Simulation summary

N2 adsorbed on bare bixbyite In2O3(111), coverage 0.56 per nm², intact | r2SCAN+rVV10 | adsorption energy E_ads (negative = exothermic): -0.24 eV
MoO2Br2 adsorbed on Al-precovered Mo(110) with 14.3 Al atoms per nm², 1.12 nm² cell | r2SCAN+rVV10//rev-vdW-DF2 (remark: the same calculation in rev-vdW-DF2 missed its lab check on clean surfaces; an adsorbed state may be short-lived; it may split as it lands) | E_ads (negative if bound): -4.85 eV | adsorption energy penalty vs. the clean surface (positive = weaker binding): 1.19 eV
EtSH adsorbed on Ge(110), with one H on each top Ge atom, coverage 0.74 per nm², intact | r2SCAN+rVV10 (remark: not checked against measurements) | adsorption energy E_ads (negative = exothermic): -0.29 eV
Rh(CH2CHCH2)(CO)2(ads) on NH-precovered Rh(211) with a NH areal density of 7.5 × 10^14 cm⁻², 1.07 nm² cell | optB88-vdW//rev-vdW-DF2 (remark: the same calculation in rev-vdW-DF2 missed its lab check on clean surfaces; the layer rearranges into a higher form than its reference, and a lower one may exist) | E_ads (negative if bound): -2.15 eV | adsorption energy penalty vs. the clean surface (positive = weaker binding): 2.02 eV
Al(CH3CH(CH2)CH3)2(acac) adsorbed on Al/Cu-terminated θ-CuAl2(101), acac: acetylacetonate | rev-vdW-DF2 (remark: this method missed its lab check) | E_ads (negative if bound): -1.21 eV | ΔEf [Al(s), CH4(g), H2O(g), H2(g) reference]: 7.34 eV
NbCl5* on Si-terminated NbSi2(10-12) precovered with 13.7 Si*/nm², 1.53 nm² cell | optB88-vdW//rev-vdW-DF2 (remark: the same calculation in rev-vdW-DF2 missed its lab check on clean surfaces; a ligand has nearly left the adsorbed molecule; the layer has a lower arrangement that the search missed) | E_ads (negative if bound): -1.67 eV
SiH3(NiPr2) on the bare (110) surface of rutile TiO2, coverage 0.87 per nm², intact | ωB97M-V//r2SCAN+rVV10 (remark: not checked against measurements; depends on the slab's thickness; at best metastable, as a reacted form is lower in r2SCAN+rVV10) | adsorption energy E_ads (negative = exothermic): -1.06 eV
SiH3(NiPr2) on GaN(0001) with the top Ga atoms 75% NH2- and 25% NH3-covered, coverage 0.95 per nm², intact | RPBE-D3//r2SCAN+rVV10 (remark: not checked against measurements; the slab has an unscreened polarization field) | adsorption energy E_ads (negative = exothermic): -0.53 eV
acetylacetone (enol) adsorbed on β-Si3N4(0001) with 6.0 Si-H and 6.0 NH per nm², coverage 0.67 per nm², intact | r2SCAN+rVV10 (remark: not checked against measurements) | adsorption energy E_ads (negative = exothermic): -0.57 eV
octafluorocyclobutane adsorbed on bare TiN(111), ending in Ti, coverage 1.08 per nm², intact | vdW-DF2 (remark: the same calculation in r2SCAN+rVV10 missed its lab check; at best metastable, as a reacted form is lower in r2SCAN+rVV10) | adsorption energy E_ads (negative = exothermic): -0.28 eV
aniline adsorbed on bare Si(111), with adatoms and rest atoms (2×2), coverage 0.65 per nm², intact | ωB97M-V//r2SCAN+rVV10 (remark: the same calculation in r2SCAN+rVV10 missed its lab check) | adsorption energy E_ads (negative = exothermic): -1.51 eV
CO adsorbed on (110)-oriented, Al/Co-terminated CoAl after prior adsorption of 6.6 O atoms per nm², 0.91 nm² cell | rev-vdW-DF2 (remark: this method missed its lab check on clean surfaces; the program warned about an electronic state) | E_ads (negative if bound): -2.32 eV | adsorption energy penalty vs. the clean surface (positive = weaker binding): -0.02 eV
Ir(CH2CHCH2)3 adsorbed on H-precovered Ir(211) with 5.5 H atoms per nm², 1.82 nm² cell | r2SCAN+rVV10//rev-vdW-DF2 (remark: the same calculation in rev-vdW-DF2 missed its lab check on clean surfaces) | E_ads (negative if bound): -4.45 eV | adsorption energy penalty vs. the clean surface (positive = weaker binding): 1.87 eV
SiMe3Cl adsorbed on bare 4H-SiC(11-20), coverage 0.93 per nm², intact | ωB97M-V//r2SCAN+rVV10 (remark: the same calculation in r2SCAN+rVV10 missed its lab check; at best metastable, as a reacted form is lower in r2SCAN+rVV10) | adsorption energy E_ads (negative = exothermic): -1.00 eV
chd adsorbed on Ru(0001) precovered with 1.9 (Cp) per nm², 1.59 nm² cell, chd: 1,3-cyclohexadiene | optB88-vdW//rev-vdW-DF2 (remark: the same calculation in rev-vdW-DF2 missed its lab check on clean surfaces) | E_ads (negative if bound): -1.91 eV
adsorbed Al(C2H5)2Cl on Al/Ru-terminated RuAl(110) | optB88-vdW//rev-vdW-DF2 (remark: the same calculation in rev-vdW-DF2 missed its lab check; some starts fell apart, so it may be short-lived) | E_ads (negative if bound): -2.29 eV | ΔEf [Al(s), CH4(g), HCl(g), H2(g) reference]: -0.79 eV
ZrCp(NMe2)3 adsorbed on hydroxylated wurtzite ZnO(0001), with 5.6 bridging OH per nm², coverage 0.92 per nm², intact | ωB97M-V//r2SCAN+rVV10 (remark: not checked against measurements; partly dissociated, with a bond stretched by over 18%; the slab has an unscreened polarization field; a bond of the surface opens) | adsorption energy E_ads (negative = exothermic): -2.47 eV
IrCl3 adsorbed on Si-terminated IrSi(011) (axes b < a < c) precovered with 3.8 N(CH3)2 per nm², 1.57 nm² cell | RPBE//rev-vdW-DF2 (remark: the same calculation in rev-vdW-DF2 missed its lab check on clean surfaces; the layer rearranges into a higher form than its reference, and a lower one may exist; an adsorbed state may be short-lived; it may split as it lands) | E_ads (negative if bound): -2.05 eV
TaCl5 adsorbate on a substrate-free WSe2 monolayer, coverage 0.66 per nm², intact | rev-vdW-DF2//r2SCAN+rVV10 (remark: not checked against measurements) | adsorption energy E_ads (negative = exothermic): -0.43 eV
NH2 adsorbed on bare WC(0001), ending in W, coverage 1.14 per nm², intact | rev-vdW-DF2 (remark: the same calculation in r2SCAN+rVV10 missed its lab check; at best metastable, as a reacted form is lower in r2SCAN+rVV10) | adsorption energy E_ads (negative = exothermic): -3.95 eV
MoO2Cl2 adsorbed on AlN(0001), with three F for every four top Al atoms, coverage 1.00 per nm², intact | HSE06-D3//r2SCAN+rVV10 (remark: not checked against measurements; the slab has an unscreened polarization field; a bond of the surface opens) | adsorption energy E_ads (negative = exothermic): -3.20 eV
TiCpCl3 adsorbed on Al-terminated γ-TiAl(110) precovered with 5.8 C2H5 per nm², 1.37 nm² cell | rev-vdW-DF2 (remark: this method missed its lab check on clean surfaces; the surface itself rearranges; may include a further rebuilding of the surface) | E_ads (negative if bound): -0.58 eV
acetic acid adsorbed on diamond(111), with one H on each top C atom, coverage 1.14 per nm², intact | rev-vdW-DF2//r2SCAN+rVV10 (remark: not checked against measurements) | adsorption energy E_ads (negative = exothermic): -0.24 eV
atomic I adsorbed on Si-terminated PtSi(011) (axes b < a < c) precovered with 17.7 Pt per nm², 1.58 nm² cell | r2SCAN+rVV10//rev-vdW-DF2 (remark: the same calculation in rev-vdW-DF2 missed its lab check on clean surfaces) | E_ads (negative if bound): -2.92 eV | adsorption energy penalty vs. the clean surface (positive = weaker binding): -0.04 eV